DFT results

According to PBE+D3, NaLaOSe(11-20) (R3m) (film 4.0 angstroms in thickness) has an E_vac − E_VBM of 4.53 eV.
At the PBE+D3 level, a sheet of α-SnO (P4/nmm) (1 layer) shows an E_vac − E_VBM of 5.36 eV. As measured, SnO (P4/nmm) has an ionisation energy of 4.65 eV (film, p-type, measured in air, photoelectron spectroscopy in air).
According to r2SCAN+rVV10, a freestanding sheet of B₂O₃ (R-3c) (number of layers: 4) has an E_vac − E_VBM of 7.52 eV.
At the GGA-PBEsol level, ordered Sn₀.₅Ge₀.₅O₂(0 1 0) (P2₁/c) (film 7.4 angstroms in thickness) shows an E_vac − E_VBM of 7.46 eV.
According to HSE06, a sheet of Pt3Te2SSe3 (remark: doubtful) has an E_vac − E_VBM of 5.60 eV.
According to r²SCAN, a sheet of AgInI4 (P2/m) (2 layers) has an E_vac − E_VBM of 5.80 eV.
At the HSE06 level, beta-Ge₃N₄(0001) (film 7.8 angstroms in thickness) shows an E_vac − E_VBM of 6.75 eV.
According to PBE0@PBE, a freestanding sheet of ordered GeAs₀.₅P₀.₅ (Cm) (1L) (remark: doubtful) has an E_vac − E_VBM of 5.93 eV.
At the r²SCAN level, a sheet of Pt3TeSe5 (remark: doubtful) shows an E_vac − E_VBM of 5.59 eV.
According to PBE0@PBE, the (100) surface of In2AlAs3 (I-4m2) (6.4 Å film) has an E_vac − E_VBM of 5.73 eV.
At the GGA-PBE level, a freestanding sheet of TaVO₅ (P2₁/m) (1L) shows an E_vac − E_VBM of 8.72 eV.
At the HSE06@PBE level, γ-AlH₃(0 1 0) (film 3.7 angstroms in thickness) shows an E_vac − E_VBM of 6.97 eV.
According to WC, wurtzite ZnS(11-20) (film 7.7 angstroms in thickness) has an E_vac − E_VBM of 6.31 eV. As measured, ZnS (phase not stated) has an ionisation energy of 7.5 eV.
According to HSE06@PBE, a freestanding sheet of ordered Hf₀.₅Zr₀.₅S₂ (C2/m) (number of layers: 3) has an E_vac − E_VBM of 6.87 eV.
At the rev-vdW-DF2 level, the (0001) surface of 4H-Ge (P63/mmc) (6.7 Å film, hydrogen-capped) shows an E_vac − E_VBM of 4.78 eV.
At the r2SCAN+D3(BJ) level, a freestanding sheet of ordered Hf₀.₆Zr₀.₄S₂ (C2/m) (1L) shows an E_vac − E_VBM of 6.73 eV.